Calculated properties

Formula & Space group & Case & Functional & Remark & Principal component of A(¹⁷O) with the smallest absolute value [MHz] & Intermediate-magnitude principal value of the ¹⁷O hyperfine tensor [MHz] & Principal component of A(¹⁷O) with the largest absolute value [MHz] & A$_{iso}$^core(¹⁷O) [MHz] \\
\hline
sapphire (Al$_{2}$O$_{3}$) & - & $\mathrm{C_{O}}$–$\mathrm{Hf_{Al}}$ center, charge 0, spin 1/2, about C1 symmetry, nucleus: O with 4 Al at 1.85 to 2.01 Å, 2.67 Å from the atom with the most spin & HSE06 hybrid DFT & - & -7.76 & -7.77 & -22.9 & 3.78 \\
monoclinic HfO2 & P21/c & Ca on Hf's site next to S on O's site, charge -1, spin 1/2, on the O site with 3 Hf at a mean 2.08 Å, about C1 symmetry, nucleus: O with 3 Hf at 2.08 to 2.15 Å, 2.57 Å from the atom with the most spin & HSE06 hybrid DFT & this charge is never the stable one & -2.31 & -2.58 & -17.2 & 3.82 \\
monoclinic ZrO2 & P21/c & Os on Zr's site, charge +1, spin 3/2, about C1 symmetry, nucleus: O with 1 Os at 2.03 Å and 3 Zr at 2.19 to 2.35 Å, 2.03 Å from the atom with the most spin & HSE06 hybrid DFT & - & 2.29 & -5.46 & -8.07 & 3.27 \\
ordered Hf$_{0.5}$Zr$_{0.5}$O$_{2}$ & Pc & $\mathrm{Al_{Hf}}$–$\mathrm{Ta_{Hf}}$ center, polar orthorhombic phase, Hf and Zr in alternate (001) planes, charge -1, spin 1/2, about C1 symmetry, nucleus: O with 1 Ta at 2.04 Å, 1 Zr at 2.12 Å and 1 Hf at 2.16 Å, 2.04 Å from the atom with the most spin & HSE06 hybrid DFT & - & -3.21 & 7.23 & 8.40 & 0.92 \\